monoclinic Cd2 Ge3 O8 (C2/m, monoclinic) was studied in r2SCAN shifted to the HSE06 gap, where its E_onset (direct absorption, α = 1/μm) equals 4.33 eV, its calculated optical absorption onset relative to Eg equals 0.74 eV, its E_onset (direct absorption, α = 10/μm) equals 5.10 eV, its coefficient of direct absorption for 589 nm light equals 0.00 per μm and its theoretical maximum power conversion efficiency of a 0.5 μm thick solar cell from direct absorption equals 0.0 %.